Computed values

- hexagonal SiC (space group No. 194): r²SCAN+rVV10 cell parameter a 3.078 angstrom, lattice constant c 7.207 angstrom, density ρ 2.252 g cm⁻³, mean nearest-neighbour distance 1.777 angstrom [experiment: SiC (α, P63mc): density = 3.17 g/cm³ (ceramic, sintered with B and Al additions, about 99% dense)]